Within r²SCAN+rVV10, the reaction Hf-N + H2 → Hf-H + H-N of one molecule with one Hf-N bond in amorphous Hf2Si2O5N2 (at one 2.01 Å bond picked for a low transition state, with the attacked Hf bonded to 3 O and 2 N, and the leaving N to 4 Hf at angles of 96°, 103° and 151° to the bond, in the product) (remark: a learned potential made the glass; other bonds change too; the attacked bond doesn't fully break) is found to have a distance from the attacked Hf to the leaving N of 2.16 Å, a distance from the attacked Hf to the molecule's attacking H of 1.99 Å, a distance from the molecule's attacking H to the transferred H of 1.90 Å and a distance from the leaving N to the transferred H of 1.04 Å.
Within LAK on r²SCAN geometries, an O atom (bonded to 4 In; 3.15 Å from the defect) at an O vacancy (charge +2; the missing O was bonded to 4 In and 1 Zn; nearest metals Zn at 2.3 Å, In at 2.4 Å, In at 2.4 Å, In at 2.5 Å and In at 2.8 Å) in amorphous In-Zn oxide (In:Zn = 2:1) (remark: such values missed their lab check; a learned potential made the glass; includes a lasting rearrangement of the glass) is found to have a quadrupole coupling C_Q of ¹⁷O of 2.41 MHz.
A Sb atom (in C6H18ClSb2Si2; bonded to 2 Si and Sb) of the adsorbed product of the step O-SbCl2* + Sb(SiMe3)3 → O-SbCl(Sb(SiMe3)2)* + SiMe3Cl (earlier: SbCl3 binds at O-H and loses Cl as HCl) on SiO2(101) (α-cristobalite, single SiOH: 4.9 nm⁻²) (adsorption density 0.61 nm⁻²) was studied in r²SCAN ΔSCF on r²SCAN+rVV10 geometries (remark: its lab check passed, but had no case like this; its calibration, in a metal, may not carry over; the product may have lower forms; less sure, as electrons probably drifted into a level that the hole pulls down), where its core-level Sb 3d5/2 binding energy (from the vacuum level of the adsorbate-free surface, calibrated to one measured line) equals 533.24 eV.
Within harmonic transition-state theory on rev-vdW-DF2, the reaction Al(CH3CH(CH2)CH3)2(iPr-amd)* → Al(CH3CH(CH2)CH3)2* + iPr-amd* on Al/Cu-terminated θ-CuAl2(101) (iPr-amd: N,N'-diisopropylacetamidinate) (remark: this method missed its lab check on barriers; the surface itself rearranges) is found to have a log10 of the forward rate constant in s⁻¹ (200 °C) of 8.9, a log10 of the forward rate constant in s⁻¹ (300 °C) of 9.7, a log10 of the forward rate constant in s⁻¹ (400 °C) of 10.3, a log10 of the backward rate constant in s⁻¹ (300 °C, per site at unit coverages) of 5.5 and a log10 of the reaction probability per collision from the gas (300 °C) of -1.3.